Calculated properties

When cubic ZnLi7 (Fm-3m, No. 225) is calculated with SevenNet-0 (machine-learned potential), the lowest Γ-point phonon frequency excluding acoustic modes (imaginary reported as negative) is 92.53 cm-1.
When tetragonal UCoGa5 (P4/mmm, No. 123) (+1% uniaxial strain parallel to [001]) is calculated with PET-OMat-S (machine-learned potential), the lowest Γ-point phonon frequency excluding acoustic modes (imaginary reported as negative) is 98.87 cm-1.
We ran PBEsol on HfZr2N2 (Immm) and found that its lowest Γ-point phonon frequency excluding acoustic modes (imaginary reported as negative) is 131.7 cm-1.
We ran MACE-MPA-0 (machine-learned potential) on tetragonal Zn2GeVAs4 (I-42m, No. 121) (remark: not the ground state) and found that its lowest Γ-point phonon frequency excluding acoustic modes (imaginary reported as negative) is 56.68 cm-1.
We ran SevenNet-0 (machine-learned potential) on monoclinic In5BN5Sb (Cm, No. 8) and found that its lowest Γ-point phonon frequency excluding acoustic modes (imaginary reported as negative) is -429.6 cm-1.
We ran PBEsol on trigonal Sc3TaSn2 (P-3m1, No. 164) and found that its lowest Γ-point phonon frequency excluding acoustic modes (imaginary reported as negative) is 73.98 cm-1.
We ran SevenNet-l3i5 (machine-learned potential) on orthorhombic Rb2CdSi (Cmcm, No. 63) and found that its lowest Γ-point phonon frequency excluding acoustic modes (imaginary reported as negative) is 35.10 cm-1.
We ran MACE-MPA-0 (machine-learned potential) on Ti3Co2Cu3 (P-62m) and found that its lowest Γ-point phonon frequency excluding acoustic modes (imaginary reported as negative) is 104.1 cm-1.
We ran PET-OMAD-S (machine-learned potential) on rhombohedral Y3Sc3Al2N8 (R3m, No. 160) and found that its lowest Γ-point phonon frequency excluding acoustic modes (imaginary reported as negative) is 65.58 cm-1.
When TaNb3W2Mo6 (Immm) is calculated with SevenNet-0 (machine-learned potential), the lowest Γ-point phonon frequency excluding acoustic modes (imaginary reported as negative) is 61.15 cm-1.
When Sr3Au2Fe2O5Se2 (I4/mmm) is calculated with PET-OMat-S (machine-learned potential), the lowest Γ-point phonon frequency excluding acoustic modes (imaginary reported as negative) is -61.86 cm-1.
We ran SevenNet-0 (machine-learned potential) on monoclinic Co5Ni2 (C2/m, No. 12) and found that its lowest Γ-point phonon frequency excluding acoustic modes (imaginary reported as negative) is 129.2 cm-1.